{"formula": "Mg2ZnO3", "sg": "P-3m1", "case": "-3.6% uniaxial strain along [0001]", "xc": "SevenNet-l3i5+D3(BJ) (machine-learned potential)", "strain-induced change in total energy [meV per atom]": 9.508, "stress along the uniaxial loading direction (positive for tension) [GPa]": -8.764}
{"formula": "Li5SbO5", "sg": "C2/m, #12", "case": "+1.5% strain applied along the [001] axis", "xc": "PBE", "strain-induced change in total energy [meV per atom]": 1.226, "stress along the uniaxial loading direction (positive for tension) [GPa]": 2.425}
{"formula": "LiBiO3", "sg": "R-3c, #167", "case": "(0001) in-plane biaxial strain of -3%", "xc": "PBEsol", "electron effective mass [mₑ]": 0.57}
{"formula": "Ba2TiVS6", "sg": "P-3m1, #164", "xc": "PW91", "remark": "doubtful", "D(E) averaged from about 0.2 eV below to about 0.2 eV above E_F [states/eV per atom]": 0.302}